Computed values

HfO2: monoclinic HfO2 with 2 Al and 2 H added, and 2 Hf and 1 O removed, in charge state +2, structure eabda3 was studied in our DFT code (PBEsol), where its energy from the start equals -0.53 eV. Tl2AlTeI3 [P21] was studied in DFT-r2SCAN, where its calculated band gap equals 1.98 eV. Within RPBE, the (101̄4) surface plane of Ac₂SbTe [No. 166] is found to have an adsorption energy of H by RPBE of 0.33 eV, an adsorption energy of CO by RPBE of -0.43 eV and an adsorption energy of H less that of CO by RPBE of 0.77 eV. Within DFT-r2SCAN, the (100) surface of MoGe2 [Pnma] is found to have a surface energy of 1.92 J/m2. BaSn(PO4)2 [C2/m] was studied in DFT-HSE06, where its calculated band gap equals 5.94 eV. Experimentally, it has an optical gap of 3.65 eV (UV absorption edge, UV-Vis absorption). Within VASP (PBEsol), GaP, doped with 10^16.8 cm⁻³ Zn, grown at 620 °C with anion share 0.8 is found to have a log10 of the holes per cm³ of 16.78, a log10 of the solubility per cm³ of 19.42 and a supersaturation of -0.872 eV. Within Quantum ESPRESSO (PBE, charged gate), Br|Si3|H at +1.5% strain with 17×10¹² holes per cm² is found to have a Stark shift of the gap of 36 meV and a capacitance-equivalent thickness of 1.38 nm. Within VASP (PBEsol), GaSe (dopant: Cd, doping density: 10^19/cm³, growth: 900 °C at anion share 1) is found to have a log10 of the holes per cm³ of 18.98, an acceptor level of 0.0635 eV, a log10 of the compensating charge per cm³ of 17.17 and a supersaturation of 0.199 eV.